Simulation summary

Mg2Sc2Pd (#139) was studied in GGA-PBEsol, where its lowest optical phonon frequency at Γ (imaginary shown as negative) equals 104.0 1/cm. Within MACE-MPA-0 (machine-learned potential), the (10-10) Ni6Ge2Si surface (#189) (11.1 Å film) is found to have an E_surf of 1.8 J/m^2.